Computed values

r2SCAN+rVV10 shifted to the HSE06 gap gives K₃BiAs₆Se₁₂ (P-3, trigonal) a RI (long-wavelength limit) of 2.84, a high-frequency dielectric constant of 8.09, a refractive index at a wavelength of 589 nm of 3.34, a double refraction at long wavelengths of 0.393, a Δn(589 nm) of 0.488 and a direct-transition absorption onset at α = 1 × 10⁴ cm⁻¹ of 2.25 eV.